| Compound | Space group | System | measured | Theory | Remark | Result |
|---|---|---|---|---|---|---|
| LiSr₂(CN₂)Br₃ | Fd3̄m | - | - | r²SCAN | - | √⟨u²⟩ per Cartesian component for Li at 298 K 0.197 angstrom; √⟨u²⟩ per Cartesian component for Sr at 298 K 0.124 angstrom; √⟨u²⟩ per Cartesian component for C at 298 K 0.108 angstrom; √⟨u²⟩ per Cartesian component for N at 298 K 0.122 angstrom; √⟨u²⟩ per Cartesian component for Br at 298 K 0.144 angstrom |
| double perovskite Ca₂FeOsO₆ | - | temperature: 300 K | - | r2SCAN+U | - | cutoff frequency for 50% of the phonon heat transport 77 cm-1; cutoff frequency for 90% of the phonon heat transport 191 cm-1 |
| Mg₂VSbO₆ | R3 | - | - | r²SCAN | - | rms displacement of Mg along c at 298 K 0.075 angstrom; square root of the mean-square displacement (MSD) of Mg along an axis normal to c at 298 K 0.068 angstrom; rms displacement of V along c at 298 K 0.059 angstrom; square root of the mean-square displacement (MSD) of V along an axis normal to c at 298 K 0.056 angstrom; rms displacement of Sb along c at 298 K 0.052 angstrom; square root of the mean-square displacement (MSD) of Sb along an axis normal to c at 298 K 0.051 angstrom |
| Na6(SO4)2ClF | Fm-3m | - | density 2.5 g/cm³ (sulphohalite) | r²SCAN | - | formation energy relative to the convex hull 0.0 meV per atom; E_coh 4.17 eV atom⁻¹; volumetric mass density 2.53 g/cc |
| Ba₂NiZrS₅ | Cmc2₁ | temperature: 600 K | - | r2SCAN+rVV10 | - | median mean free path of heat-carrying phonons 8.4 nm; median group velocity of heat-carrying phonons 2.0 km s⁻¹; median relaxation time τ of the heat carriers 3.9 ps |
| Ca₅Nb₄O₁₅ | P3̄m1 | hole carriers | - | r2SCAN + SOC | - | S (300 K, doping 1e+18 cm⁻³) 660 μV/K; S (300 K, doping 1e+19 cm⁻³) 464 μV/K; S (300 K, doping 1e+20 cm⁻³) 285 μV/K; S (300 K, doping 1e+21 cm⁻³) 162 μV/K |
| AlAsS₃ | C2/m | hole carriers | - | r2SCAN + SOC | The undoped crystal's own electrons and holes change the coefficient by 10 μV/K or more up to 10¹⁸ per cm³ at 900 K, and the second set's often at heavier doping and lower temperature too. Those values hang on the gap, and on giving electrons and holes the same relaxation time. r2SCAN usually makes a gap too narrow. HSE06 gives these bands a gap of 1.98 eV | S (300 K, doping 1e+18 cm⁻³) 659 μV/K; S (300 K, doping 1e+19 cm⁻³) 460 μV/K; S (300 K, doping 1e+20 cm⁻³) 262 μV/K; S (300 K, doping 1e+21 cm⁻³) 71 μV/K |
| RbLi(NH2)2 | Pnma | - | - | r2SCAN+rVV10 | - | formation energy relative to the convex hull 0.0 meV per atom; E_coh 3.21 eV atom⁻¹; volumetric mass density 2.52 g/cc |
| CaZnO2 | Pnma | holes | - | r2SCAN + SOC | - | S (900 K, doping 1e+18 cm⁻³) 808 μV/K; S (900 K, doping 1e+19 cm⁻³) 609 μV/K; S (900 K, doping 1e+20 cm⁻³) 411 μV/K; S (900 K, doping 1e+21 cm⁻³) 214 μV/K |
| CsCl-type rhodium aluminide | - | hole carriers | - | HSE06 + SOC | - | S (600 K, doping 1e+18 cm⁻³) -6 μV/K; S (600 K, doping 1e+19 cm⁻³) -6 μV/K; S (600 K, doping 1e+20 cm⁻³) -6 μV/K; S (600 K, doping 1e+21 cm⁻³) -5 μV/K |
| Y₂Se₂S | Immm | - | - | r2SCAN+rVV10 | - | constant-volume specific heat capacity at 298 K 0.321 J/g·K |
| hP12-tungsten diboride | P6₃/mmc | temperature: 300 K | - | r²SCAN | metallic, and in good metals electrons carry most of the heat; the lattice part leaves out scattering by electrons, so may be too high | electronic heat conductivity λ_e at 300 K by the Wiedemann–Franz–Lorenz law 64 W/m-K; phonon thermal conductivity along the a axis 82 W/m-K; lattice thermal conductivity κ_l in the b direction 82 W/m-K; lattice thermal conductivity along the c axis 49 W/m-K |
| ordered Mg₀.₅Cd₀.₅O | R3̄m | temperature: 300 K | - | r²SCAN | - | ω at 50% κ_ph accumulation (100 nm grains) 115 cm-1; ω at 90% κ_ph accumulation (100 nm grains) 327 cm-1 |
| Na₂TiO₃ | C2/c | hole carriers | - | r2SCAN + SOC | - | S (600 K, doping 1e+18 cm⁻³) 803 μV/K; S (600 K, doping 1e+19 cm⁻³) 605 μV/K; S (600 K, doping 1e+20 cm⁻³) 408 μV/K; S (600 K, doping 1e+21 cm⁻³) 224 μV/K |
| BaCaMgAs2 | Cmc21 | electrons | - | HSE06 + SOC | - | S (900 K, doping 1e+18 cm⁻³) -548 μV/K; S (900 K, doping 1e+19 cm⁻³) -353 μV/K; S (900 K, doping 1e+20 cm⁻³) -178 μV/K; S (900 K, doping 1e+21 cm⁻³) -84 μV/K |
| Ag₂HgSiTe₄ | I4̄2m | mobile electrons | - | r2SCAN + SOC | The undoped crystal's own electrons and holes change the coefficient by 10 μV/K or more up to 10¹⁹ per cm³ at 600 K and up to 10¹⁹ at 900 K, and the second set's often at heavier doping and lower temperature too. Those values hang on the gap, and on giving electrons and holes the same relaxation time. r2SCAN usually makes a gap too narrow. HSE06 gives these bands a gap of 0.48 eV | maximum PF/τ at 300 K 4.0 ×10¹⁰ W/(m K² s); maximum PF/τ at 600 K 13 ×10¹⁰ W/(m K² s); maximum PF/τ at 900 K 25 ×10¹⁰ W/(m K² s) |